Calculated properties

r²SCAN gives neutral B in an interstitial position (B_i) in simple cubic germanium in Pm-3m (32-atom cell) a maximum host-atom displacement of 0.079 Å. r²SCAN predicts that substitutional Si on the Ge site (Si_Ge) (site 1 of 2) in orthorhombic Zn3Ni3Ge2 in Pmm2 (12.5% Si) has a lattice parameter along the a axis of 4.255 Å, a unit-cell parameter b of 5.319 Å, a unit cell dimension c of 4.455 Å, an avg. dopant–NN distance (12 neighbors) of 2.569 Å and a relative variation of the volume per atom of -0.697 %. PBE+D3(BJ) gives In3Al2GaN6 in P31m (remark: doubtful: it includes the strain energy of another functional's geometry) a ΔH_f of -0.47 eV per atom. LAK gives trigonal Ga9In2AlSe3S9 in P31m (remark: doubtful: it includes the strain energy of another functional's geometry) an enthalpy of mixing ΔH_mix from the P3m1 end members InGa3SeS3 and AlGa3SeS3 of -8.927 meV atom⁻¹. HSE06@PBE gives a slab model of the (110) surface of silicon(IV) sulfide (about 10 Å thick, with O for the outermost S) an electron affinity of 4.00 eV. PET-OMAD-S (machine-learned potential) gives monoclinic ZrHfSe2Te2 in Pm (remark: doubtful: it includes the strain energy of another functional's geometry) a ΔH_f of -1.10 eV per atom. Experiment gives Si0.5Ge0.5 (alloy, amorphous) an optical gap of 1.43 eV (film, hydrogenated a-Si,Ge:H, about 50 at.% Ge, magnetron sputtered, Tauc plot). HSEsol gives zinc-blende SiGe in F-43m a computed VBM–CBM gap of 1.04 eV. GGA-PBE predicts that the D0a Ni3Mo(100) surface (8.5 Å film) has a mean nearest-neighbour distance of 2.484 Å, a z_max − z_min of the slab's atomic positions of 6.299 Å and a minimum distance between any two atoms of 2.456 Å.